Simulation summary

* SnHfSr2O6 (#83): PW91 effective mass of electrons 0.44 m_e
* MoO3, 2D sheet, -0.75% in-plane biaxial strain: PBE+SOC effective mass of electrons 0.52 m_e
* CdInAlO4 (R3m), +2% uniaxial strain along [11-20]: r²SCAN+D4 (remark: doubtful: the differences between the cells may be largely numerical noise or rounding) effective mass of electrons 0.26 m_e
* Pb2ZrTiO6 (Cm): BLYP (remark: doubtful) effective mass of electrons 0.61 m_e